Simulation summary

## gaseous GeMeCl3⁻, doublet, anion of: trichloro(methyl)germane
ωB97X-D3(BJ) results
widest Cl–Ge–Cl angle: 151 degrees

## Hf substituting for one Si atom in the outermost atomic layer of Si-terminated TaSi2(10-12)
RPBE on rescaled rev-vdW-DF2 geometries results
remark: the same calculation in rev-vdW-DF2 missed its lab check on pure metals
substitutional formation energy E_form (Hf supplied by solid hafnium, Si removed to solid silicon): 1.16 eV
segregation energy relative to the equivalent site 4.2 Å below the surface (negative if this site is favored): -0.43 eV

## tetragonal (P42/nmc) ZrO2 with Si on 3.12% of the cation sites, stress-free, one quasi-random Zr31SiO64 cell
DFT (PBEsol) results
remark: not checked against measurements
smallest pseudocubic lattice constant: 5.063 Å
second-longest pseudocubic lattice parameter: 5.063 Å
pseudocubic long-axis length: 5.165 Å

## gaseous AlCl2(OSiMe3)
PBE0-D3(BJ) results
Al-Cl bond distance, center to ligand: 2.073 Å
Al-O bond distance, center to ligand: 1.658 Å
IAO atomic charge at the Al centre: 1.20 e
q_Bader(Al), central atom: 2.45 e

## Si-terminated bare CoSi2(111) surface (outermost trilayer Si-Co-Si), S atom (bonded to 2 H, and to Co of the surface) of intact adsorbed H2S, at a coverage of 0.91/nm²
RPBE ΔSCF on r²SCAN+rVV10 geometries results
remark: its lab check passed, but had no case like this; at best metastable, as a reacted form is lower
S 2p3/2 BE (vs. EF, one-point calibration to experiment): 163.86 eV

## the gas-phase addition MoO2(acac)2 + NH3 → MoO(acac)2(NH2)(OH), acac: acetylacetonate
r²SCAN-D4//ωB97X-D3(BJ) results
remark: not checked against measurements
enthalpy of activation at 298 K (singlet pathway, from separated reactants): 111.6 kJ mol⁻¹

## amorphous indium-gallium oxide (3:1 In:Ga), O atom (neighbours In at 2.14 Å (which has 6 O), In at 2.19 Å (6 O), In at 2.19 Å (6 O), In at 2.35 Å (6 O)), pristine structure from quench run 4, 1 eV line broadening, absolute energy scale set by the measured peak of ZnO
r²SCAN with half a core hole results
remark: such values missed their lab check; a learned potential made the glass
photon energy at which the O K-edge absorption cross section first reaches 0.25 Mb: 531.47 eV
center of mass of the O K-edge XAS spectrum between 528 and 548 eV: 538.29 eV
1st peak energy in O K-XANES (of 3 peaks): 533.6 eV
energy of the 2nd of 3 peaks in the O K-edge XANES: 536.0 eV
energy of the 3rd of 3 peaks in the O K-edge XAS spectrum: 538.5 eV

## Au ad-cluster of 4 atoms on a freestanding MoS2 sheet one layer thick, lacking one in 16 of its top S atoms, most stable cluster geometry obtained, surface reaction not included
r²SCAN+rVV10 results
remark: this method missed its lab check
E/atom above the bulk metal: 1.11 eV
binding energy per atom relative to free atoms (positive = bound): 2.71 eV

## IGZO [R3m], tantalum on the zinc site (Ta_Zn), ordered cell, defect charge +3, defect density 1e20 cm⁻³, scattering by free carriers not included
r²SCAN + T-matrix and Boltzmann transport results
remark: this method missed its lab check on dopants that give free carriers; the real, disordered material conducts heat much less well
average inverse relaxation time for phonon-defect scattering at 0.5 THz (mass term only): 0.017 ns⁻¹
average inverse relaxation time for phonon-defect scattering at 1 THz (mass term only): 0.36 ns⁻¹
average inverse relaxation time for phonon-defect scattering at 1.5 THz (mass term only): 3.1 ns⁻¹
average inverse relaxation time for phonon-defect scattering at 2 THz (mass term only): 38 ns⁻¹
average inverse relaxation time for phonon-defect scattering at 3 THz (mass term only): 44 ns⁻¹
average inverse relaxation time for phonon-defect scattering at 4 THz (mass term only): 43 ns⁻¹

## elemental ruthenium [P6_3/mmc], substrate-free layer, 0.7 nm thick, parallel to the (10-10) plane, 6 atomic planes, Ru termination top and bottom with bulk-truncated d12 = 0.78 Å, ordered Cl adsorption on the top side, coverage 8.7 atoms/nm², 300 K, I ∥ [0001]
RPBE on rescaled r²SCAN geometries results
remark: not checked against measurements; functionals differ widely on its moments; the adsorbed atoms are so close that they probably repel and overlap
width-normalised Sharvin conductance GSh/W: 8.98 G₀/nm
area-specific ballistic conductance G_bal/A: 0.979 ×10¹⁵ S/m²
ballistic conductance per area normalized to the bulk value: 0.594
σ/σ_bulk in the constant relaxation time approximation with τ = τ_bulk: 0.276
percentage of ballistic conductance carried by majority-spin electrons: 51 %
ballistic conductance relative to the clean film along the same crystal direction: 0.736

## CHF3 on clean Rh(111), adsorbed without dissociation, 1.01/nm²
r²SCAN+rVV10 results
minimum nonbonded F(ads)···Rh(surf) distance: 2.98 Å
largest C-F bond length change upon adsorption: -0.007 Å
largest C-H bond length change upon adsorption: 0.004 Å

## gas-phase dissociative ionization e⁻ + Pt(acac) → Pt + acac⁺ (rearranged) + 2 e⁻, acac: acetylacetonato
r²SCAN-D4//ωB97X-D3(BJ) results
remark: not checked against measurements; a ground state's spin is unsure
thermochemical threshold at 0 K: 11.53 eV

## P21/c ZrO2 with 12.5% of the cations replaced by Fe, charge-balanced by O vacancies at 3.12% site concentration, zero stress, one Zr28Fe4O62 special quasirandom structure (SQS)
r²SCAN+rVV10 results
remark: not checked against measurements
total energy relative to the ferroelectric orthorhombic phase (Pca21): -25.9 meV per formula unit

## amorphous 4:2:3 indium-gallium-zinc oxide, In atom (neighbours O at 2.06, 2.10, 2.11, 2.17 and 2.22 Å; nearest metal In at 3.24 Å; 4.01 Å from the defect) at an O vacancy (charge +1; the missing O was bonded to 2 In and 1 Ga; nearest metals Ga at 1.7 Å, In at 2.0 Å, In at 2.1 Å, In at 3.1 Å and Ga at 3.2 Å)
HSE06 on r²SCAN geometries results
remark: not checked against measurements; a learned potential made the glass; this method's Ga and In couplings were 30 to 70% too small in two measured radicals; the isotropic part lacks core polarization; this form is never the stable one in HSE06
¹¹⁵In Fermi contact hyperfine coupling: 169 MHz
¹¹⁵In A-tensor principal value (smallest by absolute value): 164 MHz
middle eigenvalue of the In-115 hyperfine matrix (ordered by magnitude): 164 MHz
¹¹⁵In HFCC (largest-magnitude principal component): 180 MHz

## interstitial H near the interface of amorphous HfO2 on amorphous InGaZn4O7, 1.1 Å into the amorphous HfO2 from interface 1, bonded to 1 O at charge +1, bonded to 1 Hf + 1 Zn at charge -1, Fermi level at the VBM of amorphous InGaZn4O7, against H2 molecules
r2SCAN meta-GGA results
remark: one site in one model; its depth differs with its charge; not checked against measurements
formation energy of the -1 charge state: 2.68 eV

## monoclinic (P21/c) HfO2 with Y on 12.5% of the cation sites and compensating vacancies on 3.12% of the O sites, with the dopants filling adjacent cation planes in turn, normal to the polar phase's a axis, supercell of Hf28Y4O62, σij = 0 for all components
r2SCAN meta-GGA results
smallest pseudocubic lattice constant: 5.165 Å
second-longest pseudocubic lattice parameter: 5.194 Å
pseudocubic long-axis length: 5.332 Å

## gas-phase reaction HfCl2(NH2)2 → HfCl(NH2)2 + Cl
a collision-limit estimate on ωB97M(2)//PBE0-D3(BJ) results
remark: not checked against measurements
log10 of an upper bound on the high-pressure rate constant in s⁻¹ at 200 °C: -40.3
log10 of an upper bound on the high-pressure rate constant in s⁻¹ at 300 °C: -30.4
log10 of an upper bound on the high-pressure rate constant in s⁻¹ at 400 °C: -23.4

## SrTiO3 perovskite (2 Gd_Sr + 1 Sr vacancy per 4 f.u.), most stable configuration found, fully relaxed, Pm symmetry, pseudocubic a ≤ b ≤ c, clamped single-domain values at 0 K
DFT (PBEsol) results
remark: the same calculation in r2SCAN+rVV10 missed its lab check; the cell is polar, so this may be a frozen ferroelectric's response; omits the quantum motion that keeps real SrTiO3 non-polar
relative permittivity εr in the c direction from the D–E chord between ±1 MV/cm: 87.0
field-induced polarization at 1 MV/cm along the c axis: 7.61 μC/cm²
volumetric capacitive energy density at 1 MV cm⁻¹ along c: 3.70 J/cm³

## gaseous CrOCl2⁻, quartet, anion of: dichlorooxochromium
ωB97X-D3(BJ) results
distance between Cr and O: 1.605 Å
center-to-ligand Cr-Cl separation: 2.274 Å
angle between two Cr–Cl bonds: 121 degrees
angle between the Cr–Cl and Cr–O bonds: 120 degrees

## clean Mo(110) surface, reaction C7H5O* + H2 → benzaldehyde + H* at a full inhibitor layer of benzaldehyde (bound by benzaldehyde → C7H5O* + ½ H2; 2.0 per nm²), A = 1.54 nm², P = 10 Pa
transition-state theory on optB88-vdW//r²SCAN+rVV10 results
remark: r2SCAN+rVV10 missed its lab check on layers' densities and losses
Arrhenius activation energy for desorption of the gaseous product at 250 °C: 3.41 eV
log10[k_des(product) (s⁻¹)] at 250 °C: -13.2

## dissociation of an isolated MoCl2(CO)2 molecule into MoCl(CO)2 and Cl⁻ upon capture of a free electron
PBE0-D3(BJ)//ωB97X-D3(BJ) results
remark: not checked against measurements; a ground state's spin is unsure
thermochemical threshold at 0 K: 0.50 eV

## the gas-phase dissociative electron attachment e⁻ + MgH(NMe2) → MgH⁻ + NMe2
CCSD(T)//ωB97X-D3(BJ) results
remark: not checked against measurements
thermochemical threshold at 0 K: 2.15 eV

## nitrided Ge(001)/GeO2 stack, N atom (bonded to 1 H at 1.01 Å and 2 Ge at 1.79 to 1.80 Å; 2.4 Å into the amorphous GeO2 from the interface) in a stack
r²SCAN ΔSCF on HSE06 geometries results
remark: atoms' shifts narrowly missed their lab check; one small model of the interface
N 1s core-level binding energy referenced to the Ge VBM, calibrated against one measured line: 398.01 eV

## outward N diffusion at Cu(100), 1.7 at./nm² of N, subsurface-to-surface migration between the most stable sites, starting depth up to 2.15 Å
RPBE on rescaled rev-vdW-DF2 geometries results
overall activation energy (no ZPE): 0.10 eV